{"formula": "TlSrHfTaO6", "sg": "P4/nmm", "xc": "r2SCAN", "bulk modulus B0 [GPa]": 185}
{"formula": "Mn2Si", "sg": "P-62m", "xc": "r2SCAN", "bulk modulus B0 [GPa]": 142}